formula; symmetry; system; method; E_f [eV]
Al2Te2ClBr; Cm; neutral Cl vacancy, 36-atom cell, from the pure elements; r²SCAN+D3(BJ); 3.69